DFT results

With DFT-PBEsol, we obtain for β-YDS (3 GPa) an effective mass of electrons of 0.52 m₀.
With rVV10, we obtain for bismuth oxide fluoride (R-3m, no. 166) (sheared by +3% between the [1-100] and [0001] axes) an effective mass of electrons of 0.51 m₀.
Calculations on Cu1 Mn2 Nb1 O6 (R3, no. 146) with DFT-PBEsol (remark: doubtful) yield an effective mass of electrons of 1.49 m₀.
Calculations on Al4 Ga4 Se7 Te1 (P3m1, no. 156) with rev-vdW-DF2 yield an effective mass of electrons of 0.47 m₀.
With DFT-PBEsol, we obtain for TiGeO4 (P21/c) an effective mass of electrons of 1.21 m₀.
Calculations on post-perovskite CaPtO3 with DFT-r2SCAN yield an effective mass of electrons of 1.08 m₀.
Calculations on Ba1 S4 Sn1 Sr1 (P21/m, no. 11) with MS1 yield an effective mass of electrons of 0.60 m₀.
With r2SCAN+D3(BJ), we obtain for C2 Hg1 N2 Se2 (P21/c, no. 14) an effective mass of electrons of 1.05 m₀.
Calculations on CaLa2O4 (Fd-3m) with DFT-r2SCAN yield an effective mass of electrons of 0.89 m₀.
Calculations on C3 I3 N3 (R-3c, no. 167) (3 GPa) with rVV10 yield an effective mass of electrons of 0.85 m₀.
Calculations on C18H16N2O4 (P-1) (-3% biaxial strain in the (100) plane) with rVV10 (remark: doubtful) yield an effective mass of electrons of 1.83 m₀.
With DFT (LDA), we obtain for La1 Sn1 Te3 (P-31m, no. 162) an effective mass of electrons of 0.50 m₀.
Calculations on O6 Pb2 Sn1 Ti1 (P4/mmm, no. 123) with DFT-PBEsol (remark: doubtful) yield an effective mass of electrons of 0.71 m₀.
With BLYP, we obtain for La1 Na2 S4 Y1 (P2/m, no. 10) (remark: doubtful) an effective mass of electrons of 0.62 m₀.
With vdW-DF2, we obtain for As3N5 (C2/c) an effective mass of electrons of 0.33 m₀.
Calculations on Bi2 Mg1 O4 (C2/m, no. 12) with DFT-HSE06 yield an effective mass of electrons of 0.62 m₀.
Calculations on Ag1 F3 K2 (P-3m1, no. 164) with TASK yield an effective mass of electrons of 0.97 m₀.
With r2SCAN+D3(BJ)-ATM, we obtain for Pt2 S3 Se3 Sn1 (P3m1, no. 156) (biaxial ε∥ = -1.6%, (0001) plane) an effective mass of electrons of 0.50 m₀.
Measurements on unstrained B (β-rhombohedral, R-3m) find an electron mass of 4.5 m_e. Calculations on α-B (R-3m) (+2.4% biaxial strain in the (11-20) plane) with DFT-r2SCAN yield an effective mass of electrons of 0.55 m₀.
Calculations on O6 Sb1 Y3 (R-3, no. 148) with DFT-PBEsol yield an effective mass of electrons of 2.66 m₀.
Calculations on Ag3 P1 Se4 (Pmn21, no. 31) (+1.6% biaxial strain parallel to (100), zero out-of-plane strain) with DFT-r2SCAN yield an effective mass of electrons of 0.17 m₀.
With SCAN, we obtain for scandium trifluoride (P63/mmc, no. 194) (same cell size and shape as YF3) (remark: doubtful) an effective mass of electrons of 4.60 m₀.
With r2SCAN+D3(BJ), we obtain for F2 Hf1 O6 P2 (P-3m1, no. 164) an effective mass of electrons of 0.95 m₀.
With DFT-r2SCAN, we obtain for Cd2 O8 Sn3 (C2/m, no. 12) an effective mass of electrons of 0.24 m₀.